Simulation summary

hybrid DFT (HSE06) run on amorphous Si4O5N2, Te on Si's site, mean over sites (remark: this method missed its lab check in oxides; a learned potential made the glass; HSE06 spreads holes too much in silica; only 3 of 6 sites gave a value) finished: vertical transition level (+1 → 0) relative to the valence band maximum = 1.81 eV, vertical charge transition level below the CBM, charge +1 to 0 = 3.85 eV
hybrid DFT (HSE06) run on amorphous HfAl2O5, Sn on Hf's site, mean over sites (remark: this method missed its lab check; a learned potential made the glass) finished: vertical transition level (0 → -1) relative to the valence band maximum = 5.76 eV, vertical charge transition level below the CBM, charge 0 to -1 = 0.02 eV, vertical transition level (-1 → 0) relative to the valence band maximum = 2.65 eV, vertical charge transition level below the CBM, charge -1 to 0 = 3.08 eV, vertical transition level (-1 → -2) relative to the valence band maximum = 5.30 eV, vertical charge transition level below the CBM, charge -1 to -2 = 0.43 eV
hybrid DFT (HSE06) run on N₄₀O₂₀Si₄₀ glass, Te substituting for Si, arithmetic mean over sites (remark: this method missed its lab check in oxides; a learned potential made the glass; only 1 of 6 sites gave a value) finished: vertical transition level (+1 → +2) relative to the valence band maximum = -0.37 eV, vertical charge transition level below the CBM, charge +1 to +2 = 5.14 eV
hybrid DFT (HSE06) run on Al₄₀O₆₀ glass, Br substituting for O, arithmetic mean over sites (remark: this method missed its lab check; a learned potential made the glass; only 1 of 6 sites gave a value) finished: vertical transition level (0 → -1) relative to the valence band maximum = 5.03 eV, vertical charge transition level below the CBM, charge 0 to -1 = 0.25 eV, vertical transition level (-1 → 0) relative to the valence band maximum = 2.10 eV, vertical charge transition level below the CBM, charge -1 to 0 = 3.42 eV
hybrid DFT (HSE06) run on Al₂₀La₂₀O₆₀ glass, N substituting for O, arithmetic mean over sites (remark: this method missed its lab check; a learned potential made the glass; only 3 of 6 sites gave a value) finished: vertical transition level (0 → +1) relative to the valence band maximum = -0.06 eV, vertical charge transition level below the CBM, charge 0 to +1 = 5.31 eV
hybrid DFT (HSE06) run on O₆₆.₆₇Ti₃₃.₃₃ glass, Mo substituting for Ti, arithmetic mean over sites (remark: this method missed its lab check; a learned potential made the glass) finished: vertical transition level (-1 → 0) relative to the valence band maximum = 2.71 eV, vertical charge transition level below the CBM, charge -1 to 0 = 1.53 eV
hybrid DFT (HSE06) run on InGaZnO glass (atomic ratio In:Ga:Zn:O = 14.3:14.3:14.3:57.1), electrons trapped by the film itself, mean over sites (remark: this method missed its lab check; a learned potential made the glass; only 1 of 6 sites gave a value) finished: vertical transition level (-1 → 0) relative to the valence band maximum = 2.34 eV, vertical charge transition level below the CBM, charge -1 to 0 = 0.43 eV, vertical transition level (-1 → -2) relative to the valence band maximum = 3.61 eV, vertical charge transition level below the CBM, charge -1 to -2 = -0.84 eV, vertical transition level (-2 → -1) relative to the valence band maximum = 2.22 eV, vertical charge transition level below the CBM, charge -2 to -1 = 0.55 eV
hybrid DFT (HSE06) run on La₄₀O₆₀ glass, Au interstitial defect, arithmetic mean over sites (remark: this method missed its lab check; a learned potential made the glass; often inside a band) finished: vertical transition level (+2 → +3) relative to the valence band maximum = -0.06 eV, vertical charge transition level below the CBM, charge +2 to +3 = 4.82 eV
hybrid DFT (HSE06) run on Hf₃₃.₃₃O₆₆.₆₇ glass, W substituting for Hf, arithmetic mean over sites (remark: this method missed its lab check; a learned potential made the glass; only 3 of 6 sites gave a value) finished: vertical transition level (0 → -1) relative to the valence band maximum = 5.43 eV, vertical charge transition level below the CBM, charge 0 to -1 = 0.17 eV
hybrid DFT (HSE06) run on Hf₁₆.₆₇O₆₆.₆₇Si₁₆.₆₇ glass, Cl interstitial defect, arithmetic mean over sites (remark: this method missed its lab check; a learned potential made the glass; only 2 of 6 sites gave a value) finished: vertical transition level (-1 → 0) relative to the valence band maximum = 0.10 eV, vertical charge transition level below the CBM, charge -1 to 0 = 5.87 eV
hybrid DFT (HSE06) run on O₆₆.₆₇Zr₃₃.₃₃ glass, C interstitial defect, arithmetic mean over sites (remark: this method missed its lab check; a learned potential made the glass; only 2 of 6 sites gave a value) finished: vertical transition level (+2 → +1) relative to the valence band maximum = 4.98 eV, vertical charge transition level below the CBM, charge +2 to +1 = 0.23 eV, vertical transition level (0 → -1) relative to the valence band maximum = 4.72 eV, vertical charge transition level below the CBM, charge 0 to -1 = 0.39 eV
hybrid DFT (HSE06) run on O₇₁.₄₃Ta₂₈.₅₇ glass, Si substituting for Ta, arithmetic mean over sites (remark: this method missed its lab check; a learned potential made the glass; only 3 of 6 sites gave a value) finished: vertical transition level (0 → -1) relative to the valence band maximum = 3.04 eV, vertical charge transition level below the CBM, charge 0 to -1 = 1.80 eV, vertical transition level (-3 → -2) relative to the valence band maximum = 2.08 eV, vertical charge transition level below the CBM, charge -3 to -2 = 2.86 eV
hybrid DFT (HSE06) run on O₆₆.₆₇Si₁₆.₆₇Zr₁₆.₆₇ glass, O-site vacancy, arithmetic mean over sites (remark: this method missed its lab check; a learned potential made the glass; only 2 of 6 sites gave a value) finished: vertical transition level (0 → -1) relative to the valence band maximum = 5.85 eV, vertical charge transition level below the CBM, charge 0 to -1 = -0.20 eV
hybrid DFT (HSE06) run on N₀.₅₇₁₄Si₀.₄₂₈₆ glass, Ce substituting for Si, arithmetic mean over sites (remark: this method missed its lab check in oxides; a learned potential made the glass) finished: vertical transition level (0 → -1) relative to the valence band maximum = 2.97 eV, vertical charge transition level below the CBM, charge 0 to -1 = 1.24 eV, vertical transition level (-1 → 0) relative to the valence band maximum = 1.19 eV, vertical charge transition level below the CBM, charge -1 to 0 = 3.02 eV
hybrid DFT (HSE06) run on O₆₀Y₄₀ glass, Ni interstitial defect, arithmetic mean over sites (remark: this method missed its lab check; a learned potential made the glass) finished: vertical transition level (0 → +1) relative to the valence band maximum = 2.29 eV, vertical charge transition level below the CBM, charge 0 to +1 = 2.89 eV
hybrid DFT (HSE06) run on O₆₀Sr₂₀Ti₂₀ glass, Nb substituting for Ti, arithmetic mean over sites (remark: this method missed its lab check; a learned potential made the glass) finished: vertical transition level (0 → +1) relative to the valence band maximum = 2.74 eV, vertical charge transition level below the CBM, charge 0 to +1 = 2.03 eV
hybrid DFT (HSE06) run on Ga₄₀O₆₀ glass, Cu interstitial defect, arithmetic mean over sites (remark: this method missed its lab check; a learned potential made the glass) finished: vertical transition level (+2 → +1) relative to the valence band maximum = 3.58 eV, vertical charge transition level below the CBM, charge +2 to +1 = 0.17 eV, vertical transition level (+1 → +2) relative to the valence band maximum = 0.51 eV, vertical charge transition level below the CBM, charge +1 to +2 = 3.24 eV, vertical transition level (-1 → 0) relative to the valence band maximum = 2.00 eV, vertical charge transition level below the CBM, charge -1 to 0 = 1.76 eV
hybrid DFT (HSE06) run on Al₁₈.₁₈O₆₃.₆₄Zr₁₈.₁₈ glass, Co interstitial defect, arithmetic mean over sites (remark: this method missed its lab check; a learned potential made the glass) finished: vertical transition level (+1 → +2) relative to the valence band maximum = 1.88 eV, vertical charge transition level below the CBM, charge +1 to +2 = 3.40 eV, vertical transition level (0 → +1) relative to the valence band maximum = 3.07 eV, vertical charge transition level below the CBM, charge 0 to +1 = 2.30 eV
hybrid DFT (HSE06) run on Al₅₀N₅₀ glass, Ag interstitial defect, arithmetic mean over sites (remark: this method missed its lab check in oxides; a learned potential made the glass; only 3 of 6 sites gave a value; often inside a band) finished: vertical transition level (+1 → +2) relative to the valence band maximum = -0.54 eV, vertical charge transition level below the CBM, charge +1 to +2 = 4.05 eV
hybrid DFT (HSE06) run on O₇₅W₂₅ glass, Ce substituting for W, arithmetic mean over sites (remark: this method missed its lab check; a learned potential made the glass; only 3 of 6 sites gave a value) finished: vertical transition level (-1 → -2) relative to the valence band maximum = 3.12 eV, vertical charge transition level below the CBM, charge -1 to -2 = 0.73 eV
hybrid DFT (HSE06) run on Al₂₅O₆₂.₅Si₁₂.₅ glass, Cr substituting for Si, arithmetic mean over sites (remark: this method missed its lab check; a learned potential made the glass; HSE06 spreads holes too much in silica) finished: vertical transition level (+1 → 0) relative to the valence band maximum = 2.47 eV, vertical charge transition level below the CBM, charge +1 to 0 = 3.27 eV, vertical transition level (0 → -1) relative to the valence band maximum = 4.55 eV, vertical charge transition level below the CBM, charge 0 to -1 = 1.19 eV, vertical transition level (-1 → 0) relative to the valence band maximum = 1.14 eV, vertical charge transition level below the CBM, charge -1 to 0 = 4.60 eV
hybrid DFT (HSE06) run on Ge₃₃.₃₃O₆₆.₆₇ glass, Sb substituting for Ge, arithmetic mean over sites (remark: this method missed its lab check; a learned potential made the glass) finished: vertical transition level (-1 → 0) relative to the valence band maximum = 1.72 eV, vertical charge transition level below the CBM, charge -1 to 0 = 3.50 eV
hybrid DFT (HSE06) run on O₆₆.₆₇Si₃₃.₃₃ glass, Zr substituting for Si, arithmetic mean over sites (remark: this method missed its lab check; a learned potential made the glass; HSE06 spreads holes too much in silica) finished: vertical transition level (+1 → 0) relative to the valence band maximum = 1.90 eV, vertical charge transition level below the CBM, charge +1 to 0 = 5.59 eV, vertical transition level (-1 → 0) relative to the valence band maximum = 5.32 eV, vertical charge transition level below the CBM, charge -1 to 0 = 2.18 eV
hybrid DFT (HSE06) run on In₄₀O₆₀ glass, N interstitial defect, arithmetic mean over sites (remark: this method missed its lab check; a learned potential made the glass; only 1 of 5 sites gave a value) finished: vertical transition level (-2 → -1) relative to the valence band maximum = 1.02 eV, vertical charge transition level below the CBM, charge -2 to -1 = 1.07 eV